1. non-crystalline SiO2 carrying 4.1 Si-CH3 terminations per nm² of surface, C atom (in a molecule with no bond to the surface; bonded to N and 2 C) of intact adsorbed aniline, surface coverage 0.69 nm⁻²: PBEsol ΔSCF on r²SCAN+rVV10 geometries (remark: its lab check passed, but had no case like this; one small patch, and a learned potential made the glass) core-level C 1s binding energy (from the vacuum level of the adsorbate-free surface, calibrated to one measured line) 290.10 eV
2. O(2×2)/Ru(0001) surface with hcp-site O at 1/4 ML coverage, C atom (in C2H6N; bonded to 3 H and N; C-N 1.47 Å) of the adsorbed product of the step Hf(NMe2)4 → Hf(NMe2)3* + NMe2*, surface coverage 0.99 nm⁻²: r²SCAN ΔSCF on r²SCAN+rVV10 geometries (remark: its lab check passed, but had no case like this; the product may have lower forms) core-level C 1s binding energy (from the Fermi level, calibrated to one measured line) 285.24 eV